DFT results

Within DFT-PBEsol, ThSiS4 (I41/a) is found to have a calculated Eg of 1.16 eV.
Within r2SCAN+rVV10, Ba1 Sb2 Sn1 (I4/mcm, tetragonal) is found to have a bulk modulus of 36 GPa.